Simulation summary

When Cp adsorbed on Al/Ir-terminated IrAl(110) is calculated with r²SCAN+rVV10//rev-vdW-DF2 (remark: the same calculation in rev-vdW-DF2 missed its lab check), the formation energy (against CH4(g) and H2(g)) is 5.29 eV. We ran HSE06 on amorphous InGaZnO₄ with one O atom replaced by F (mean across 5 sites, defect anion's nearest neighbours 1 In and 1 Ga, Fermi level at Ec, referred to ½F₂ and ½O₂) (remark: a learned potential made the glass; not checked against measurements; some sites trap no further electrons; some of its traps are shallow in r2SCAN, and may ionise in a larger cell) and found that its formation energy (charge -1) is 0.45 eV. We ran HSE06 on oxygen vacancy near the a-HfO₂/a-InGaZnO₄ interface (0.0 Å into the amorphous HfO2 from interface 1, at a site bonded to 2 Hf + 1 In + 1 Zn, Fermi level at the VBM of amorphous InGaZnO4, against O2 molecules) (remark: one site in one model; includes a wider rearrangement of the stack; not converged with the cell's size; not checked against measurements) and found that its formation energy (charge +1) is 0.57 eV. We ran HSE06 on amorphous Ga₂O₃ with one O atom replaced by F (at an O site with original Ga–O bond lengths of 1.79, 1.86 and 1.98 Å, EF at the CBM, referenced to ½F₂ and ½O₂) (remark: a learned potential made the glass; not checked against measurements; one site in one model) and found that its formation energy (charge +1) is 0.34 eV.